{"compound": "BaPdF4", "space_group": "I4/mcm", "system": "neutral H interstitial, 24-atom cell, from the pure elements", "method": "MACE-MPA-0 (machine-learned potential)", "formation energy E_f [eV]": 0.0}
{"compound": "TiZrHf2O8", "space_group": "No. 21", "method": "MACE-MPA-0+D3(BJ) (machine-learned potential)", "remark": "doubtful: the cell and its end members may not have kept one structure", "ΔE_mix vs. I-4m2 HfZrO4 and I-4m2 HfTiO4 [meV per atom]": 4.643}
{"compound": "nitratine (NaNO3)", "space_group": "R-3c", "system": "Mg substituting for Na, 1 in 8", "method": "r²SCAN", "substitutional energy [eV]": -0.1}
{"compound": "IrCo2Ni3Al6", "space_group": "I4/mmm", "system": "neutral Al vacancy (14-fold site), 24-atom cell", "method": "PBE", "remark": "doubtful", "total magnetic moment per cell [μ_B]": 2.35, "largest single-site spin moment (m_max) [μ_B]": 0.547}
{"compound": "TaNb3PN3", "space_group": "Pm", "system": "C substituting for N (site 2 of 3), 1 in 12", "method": "r²SCAN", "DOS near E_F (about ±0.4 eV) [states/eV per atom]": 0.239}
{"compound": "Zr2Hg2P3Cl3", "space_group": "No. 12", "method": "PBE+D3(BJ)", "highest Gamma-point phonon wavenumber of the calculated cell [1/cm]": 340.2}
{"compound": "(110) B1 barium sulphide surface", "system": "13.7 Å film", "method": "PBE+D3(BJ)", "calculated E_g^dir [eV]": 1.987, "lab value": "bulk BaS (NaCl type, Fm-3m): smallest direct gap 3.94 eV (single crystal, 2 K, direct gap at X point)"}
{"compound": "ordered Sn0.5Ge0.5", "space_group": "No. 216", "method": "PET-OMAD-S (machine-learned potential)", "E_f [eV per atom]": 0.0}
{"compound": "ZnMgSi2N4", "space_group": "No. 7", "method": "HSE06+D3(BJ)", "remark": "doubtful: it includes the strain energy of another functional's geometry", "ΔE_mix vs. Pna21 ZnSiN2 and Pna21 MgSiN2 [meV per atom]": -3.558}
{"compound": "strontium zirconium oxide", "space_group": "No. 62", "system": "Sr-site Na, 25% Na", "method": "PBE", "total magnetic moment per cell [μ_B]": 0.999, "largest single-site spin moment (m_max) [μ_B]": 0.115}
{"compound": "(11-20) AlBN2 surface", "space_group": "No. 160", "system": "5.7 Å film", "method": "PBE", "electron affinity χ [eV]": 2.7}
{"compound": "MgZn3S3Se", "space_group": "Cm", "method": "PBEsol", "calculated band-gap energy [eV]": 1.9}
{"compound": "Ga3NAs2", "space_group": "No. 156", "method": "PBEsol+D3(BJ)", "DOS near E_F (about ±0.2 eV) [states/eV per atom]": 0.096}
{"compound": "Bi2SeTe2", "space_group": "No. 160", "method": "HSE06", "calculated E_g^dir [eV]": 0.716, "lab value": "Bi2SeTe2 (R-3m): band gap 0.3 eV"}
{"compound": "Sc2AsPO8", "space_group": "I-4m2", "method": "LDA", "harmonic average of the effective mass of holes over crystal directions [m0]": 2.743, "ΔE_mix vs. I41/amd ScPO4 and I41/amd ScAsO4 [meV per atom]": 6.244}
{"compound": "6H-SiC", "space_group": "P63mc", "system": "neutral C vacancy (site 2 of 3), 48-atom cell", "method": "PBEsol", "calculated width of the largest electronic gap close to E_F [eV]": 0.633, "calculated energy separation between the highest filled and lowest empty states [eV]": 0.020, "lab value": "undoped SiC (6H, P63mc): band gap 3.0 eV (298 K)"}